ωB97M-V//ωB97X-D3(BJ) run on the gas-phase dissociative electron attachment e⁻ + WCp2H → WCp2 + H⁻ (remark: not checked against measurements) finished: thermochemical threshold at 0 K = 2.22 eV
ωB97X-D3(BJ) run on entrance-channel complex of the gas-phase IrH(CO)4 + AlCl3 → IrCl(CO)4 + AlHCl2 exchange reaction, S = 0 finished: entropy with respect to the infinitely separated reactants (298 K, 1 bar) = -165.0 J/(mol K), additional inter-reactant Ir–Al bond distance = 2.64 Å, Mayer bond order for the additional inter-reactant Ir-Al bond = 0.32, net Hirshfeld charge on the first reactant moiety = 0.50 e
rev-vdW-DF2//r2SCAN+rVV10 run on bare Pt(111), full inhibitor layer of butanethiol (bound by BuSH → C4H9S* + ½ H2), 1.67 nm² cell, 5.4 molecules per nm² (remark: r2SCAN+rVV10 missed its lab check on layers' densities and losses) finished: average reaction energy per molecule = -1.46 eV, reaction energy of putting back the most weakly held molecule = -1.11 eV
r²SCAN run on HfWSi (Pnma), axes b < a < c finished: length of lattice vector a = 6.905 Å, unit cell dimension b = 3.502 Å, unit-cell parameter c = 8.158 Å
PBE0-D3(BJ)//ωB97X-D3(BJ) run on gaseous Mo(NtBu)2, name: bis(tert-butylimido)molybdenum (remark: not checked against measurements) finished: anion VDE = 1.75 eV
r2SCAN+rVV10 run on clean AlN(10-10), N atom (bonded to N of the surface) of reacted NF3 (split into N (on N) and 3 × F (on Al)), adsorbed at a surface density of 1.08 × 10¹⁴ per cm² (remark: other products may be lower) finished: bond distance r(N–N) to the surface = 1.10 Å, vertical distance above the highest heavy atom of the adsorbate-free surface = 1.7 Å
r2SCAN+rVV10 + SOC run on B on Se's site in free-standing monolayer 2H-WSe2 (remark: such values missed their lab check) finished: E(+/0) - E_VBM = -0.34 eV, E_CBM - E(+/0) = 1.75 eV, defect level ε(+1/0) with respect to the vacuum level = -5.43 eV, E(0/-) - E_VBM = 0.45 eV, E_CBM - E(0/-) = 0.96 eV, defect level ε(0/-1) with respect to the vacuum level = -4.64 eV
rev-vdW-DF2 on r2SCAN+rVV10 geometries run on bond-switch-generated a-SiO2 of normal density, one N2 molecule, diffusion bottleneck of a single cell, in an Si10O10 ring, centered 2.62 Å from the closest atom of the guest-free glass, closest contact d(N–O) = 2.61 Å (remark: the same calculation in r2SCAN+rVV10 missed its lab check on average over such films; the glass is a bond-switching model) finished: permeation barrier (highest point on the lowest-barrier path through the glass, relative to the free gas) = 0.36 eV, diffusion barrier (highest point on the lowest-barrier path through the glass, relative to the lowest-energy site) = 0.64 eV
rev-vdW-DF2 run on Al(CH3CH(CH2)CH3)2(CH3CH(CH3)O) adsorbed on Al-terminated γ-TiAl(110) (remark: some starts fell apart, so it may be short-lived) finished: nearest-neighbor distance from adsorbate Al to surface Al = 2.67 Å, nearest-neighbour Al_ads–Ti_surf distance = 2.95 Å, nearest-neighbour C_ads–Al_surf distance = 2.31 Å, nearest-neighbour O_ads–Al_surf distance = 1.89 Å, maximum Al-C bond length within the adsorbate = 2.18 Å, largest C-C bond length inside the adsorbate = 1.55 Å
r2SCAN+rVV10 with PBEsol's Born charges and ε∞ run on perovskite KTaO3, (001) film at -2% biaxial strain, space group P4mm, pseudocubic axes a ≤ b, single domain at 0 K and fixed strain (remark: this method missed its lab check; the cell is polar, so this may be a frozen ferroelectric's response; r2SCAN+rVV10 missed a lab check of how strain shifts anatase's soft mode; the soft mode is very sensitive to the pseudopotentials) finished: out-of-plane ΔP at 1 MV/cm (softer polarity) = 2.93 μC/cm2, electrostatic energy density stored at 1 MV/cm in the dielectrically softer direction along the film normal = 1.55 J/cm³
harmonic transition-state theory on optB88-vdW//rev-vdW-DF2 run on SiHN(C(CH3)(NCH(CH3)2))(CH(CH3)2)* → iPr-amd* + SiH* on the Ni/Si-terminated NiSi(111) surface, iPr-amd: N,N'-diisopropylacetamidinate (remark: the same calculation in rev-vdW-DF2 missed its lab check on barriers; the surface itself rearranges; the saddle has no imaginary mode on a rigid slab) finished: 200 °C forward rate constant, log10(k/s⁻¹) = 7.4, 300 °C forward rate constant, log10(k/s⁻¹) = 8.2, 400 °C forward rate constant, log10(k/s⁻¹) = 8.8
r2SCAN+rVV10 run on wurtzite GaN with Sc on 41.7% of the cation sites, with the dopants filling adjacent basal planes in turn, stress-free, Ga28Sc20N48 cell finished: average Bader charge of Sc = 1.86 e, average Bader charge of Ga = 1.64 e, average Bader charge of N = -1.73 e
r2SCAN+rVV10 run on crystalline LaF3 (P-3c1), etch reaction LaF3(s) + 3 H2(g) → LaH3(g) + 3 HF(g) finished: total reaction energy per atom removed = 12.24 eV
r2SCAN + a Boltzmann size-effect model run on CaCu5-type LaCu5, (10-11) surface orientation, [-12-10] transport direction, no grain boundaries, purely diffuse surface scattering (remark: not checked against measurements; its bulk resistivity comes from a calculation that missed its lab check; the phonons aren't converged) finished: square-wire resistivity at 295 K and 5 nm linewidth = 59.8 μΩ-cm, square-wire resistivity at 295 K and 10 nm linewidth = 46.8 μΩ-cm, square-wire resistivity at 295 K and 20 nm linewidth = 40.1 μΩ-cm
r²SCAN run on HfO2 in the orthorhombic Pbcn structure with 3.12% Al and 3.12% Nb substitution on the cation sublattice, zero pressure, one Hf30AlNbO64 SQS (remark: not checked against measurements) finished: energy relative to the polar o-phase (Pca2_1) = -0.4 meV per formula unit
r²SCAN run on a-InGaZnO4 (low density, 5.24 g/cc), Zn atom (bonded to 4 O at 1.87 to 2.23 Å), quenched structure 7, no defects (remark: such values missed their lab check; a learned potential made the glass) finished: nuclear quadrupole coupling constant C_Q of ⁶⁷Zn = -31.6 MHz, asymmetry parameter η of the electric field gradient tensor = 0.86
PBEsol + Boltzmann transport with a constant mean free path run on Lu8Te (P-62m), r2SCAN structure (remark: the same calculation in r2SCAN missed its lab check; so anisotropic that a polycrystal's value can lie far from the mean) finished: Hall carrier density at 295 K from the absolute value of the average Hall coefficient = 2.30 ×10²² cm⁻³, 295 K Hall mobility per nm of MFP = 1.24 cm²/Vs
binary-encounter-Bethe (BEB) theory on Hartree-Fock orbitals with an ωB97M-V threshold run on gaseous TaF3Cl2, name: dichlorotrifluorotantalum (remark: not checked against measurements; Hartree-Fock's electronic state may differ from DFT's) finished: maximum total electron ionization cross section σ_max = 11.4 Å², electron ionization (EI) cross-section peak energy = 93 eV
HSE06 run on Al7BN8 (Cm), hafnium substituting for aluminum, alloy with ordered site occupancy, 4b crystallographic site with 4 adjacent nitrogen atoms, 1.90 Å away on average (remark: a charge may not be stable; the carriers may be the host's own; this method missed its lab check) finished: lowest stable net charge = -3 e
r2SCAN + a wind-force scattering model run on Ni2Al3 (P-3m1), jump of one host Ni atom into a neighboring Ni vacancy, d = 2.72 Å, Δ(x, y, z) = (0.33, 0.67, -0.29) in fractional coordinates (remark: this method missed its lab check; its sign is often wrong in transition metals) finished: electromigration wind-force coefficient K, Z*_wind × ρ, with j parallel to the jump vector (negative = force in the direction of electron flow) = -371 μΩ-cm, wind effective valence multiplied by resistivity, K, for current flow parallel to c (negative sign for a wind force along the electron flow) = -489 μΩ-cm, electron wind force coefficient K, ρZ*_wind, for I ⊥ c axis (negative if the atom is driven along the electron flow) = -326 μΩ-cm
CCSD(T)//ωB97X-D3(BJ) run on the gas-phase dissociative ionization e⁻ + NiCl2(OH2) → NiCl2⁺ + H2O + 2 e⁻ (remark: not checked against measurements; a ground state's spin is unsure) finished: thermochemical threshold at 0 K = 12.35 eV
PBEsol (partly with r2SCAN force constants) + T-matrix and Boltzmann transport run on sapphire (aluminum(III) oxide), hydrogen substituting for oxygen, defects of charge +1 at 1×10²⁰ cm⁻³, no scattering by free electrons or holes, mean over crystal directions (remark: the same calculation in r2SCAN missed its lab check on dopants that give free carriers; the defect's scattering is probably a little low) finished: phonon thermal conductivity at 300 K with defect-induced force-constant changes but no mass difference = 32.5 W/(m·K)
ωB97M-V//ωB97X-D3(BJ) run on splitting of a free SiHFClI molecule into neutral SiHFI and Cl fragments (remark: not checked against measurements) finished: ΔE_diss(0 K) = 4.81 eV
HSE06+rVV10 on r2SCAN+rVV10 geometries run on one nickel atom on a free-standing graphene sheet with a double-vacancy defect (remark: the same calculation in r2SCAN+rVV10 missed its lab check) finished: E_sheet + E_free atom − E_sheet+atom at the most stable site = 5.70 eV, energy at the most stable site relative to an adatom on the pristine sheet = -5.13 eV